Calculated properties

crystal  space group  system  method  remark  result
BaAg2GeS4  I222  (001) surface, 4.0 Å film  GLLB-SC  -  calculated lowest direct bandgap 4.267 eV
InGa3PSb3  P1  (010) surface, 6.4 Å film  r²SCAN  -  electron affinity χ 4.64 eV
MgCd<sub>3</sub>Zn<sub>2</sub>O<sub>6</sub>  Cm  H<sub>i</sub> (q = 0) defect, supercell of 24 atoms  HSE06  -  calculated maximum gap around the Fermi energy 1.253 eV; calculated HOMO-LUMO energy gap ΔE<sub>HL</sub> 0.000 eV
Pb5S2Te3  C2/m  Se substituting for Te (site 1 of 2), 1 in 9  PBEsol  -  calculated maximum gap around the Fermi energy 0.390 eV; calculated HOMO-LUMO energy gap ΔE<sub>HL</sub> 0.390 eV
Sc<sub>3</sub>SiTe<sub>2</sub>  C2/m  (010) facet, 12.0 Å thick  HSE12  -  calculated electronic band gap 0.00 eV
La<sub>3</sub>AlO  Cmcm  -  r²SCAN  -  unit cell dimension a 3.881 Å; lattice constant b 13.05 Å; cell parameter along the c axis 10.22 Å
SnB<sub>2</sub>O<sub>3</sub>F<sub>2</sub>  P31m  Al<sub>Sn</sub> defect, 1 out of 8  vdW-DF  doubtful: it includes the strain energy of another functional's geometry  substitution energy E<sub>sub</sub> -0.27 eV
TiMnTe<sub>4</sub>  P-3m1  V<sub>Mn</sub> (q = 0) defect, supercell of 24 atoms  rVV10  -  density of states N(E) averaged over approximately E<sub>F</sub> ± 0.4 eV 0.648 states/eV per atom; spin polarization near the Fermi level 3.32 %; total spin magnetic moment of the cell 6.924 Bohr magnetons; max. atomic spin moment m<sub>s</sub> 2.837 Bohr magnetons
Cs<sub>2</sub>CrF<sub>6</sub>  Fm-3m  (110) facet, 12.6 Å thick  r²SCAN  -  max. atomic spin moment m<sub>s</sub> 1.711 Bohr magnetons
MnFe<sub>3</sub>Ni  R3m  (11-20) facet, 6.1 Å thick  r²SCAN  doubtful  workfunction 3.92 eV
corundum-type Ti2O3  R-3c  Pb substituting for Ti, 1 in 16  r²SCAN  doubtful: the average over energy may be far from the value at the Fermi level itself, and can even change the other way  density of states N(E) averaged over approximately E<sub>F</sub> ± 0.4 eV 0.465 states/eV per atom
Al<sub>4</sub>GaB<sub>7</sub>P<sub>12</sub>  P3m1  far configuration  B3PW91  -  calculated maximum gap around the Fermi energy 1.396 eV; calculated HOMO-LUMO energy gap ΔE<sub>HL</sub> 1.396 eV